Computed values

## H-decorated B_Si near the (001) Si–SiO₂ interface, located in Si, interface 1 at a distance of 0.6 Å
TASK results
remark: one site in one model; a metastable level in HSE06; the same calculation in HSE06 missed its lab check
ε(-1/-2) − E_VBM, Si: 0.89 eV